Calculated properties

- K3Ag(PO4)2 in C2/m: r2SCAN max. atomic moment 0.70 μB, μ_0M_s 0.00 T, energy of the lowest non-ferromagnetic order relative to the ferromagnetic state -15 meV per magnetic atom
- Pt2Sb in I4/mmm: r2SCAN theoretical density 14.62 g/cc, atomization energy per atom 4.95 eV per atom, total DOS at the Fermi energy 0.29 per eV per atom